| compound | system | functional | remark | segregation energy from the sixth atomic layer to the second atomic layer (negative if favourable) [eV] | segregation energy from the sixth atomic layer to the fourth atomic layer (negative if favourable) [eV] |
|---|---|---|---|---|---|
| clean AlN(0001)-2×2 with Al adatoms | neutral As atom on N's site, 1.00 nm² cell | rev-vdW-DF2//r2SCAN+rVV10 | r2SCAN+rVV10 missed its lab check; includes a rearrangement of the surface | -2.70 | -0.69 |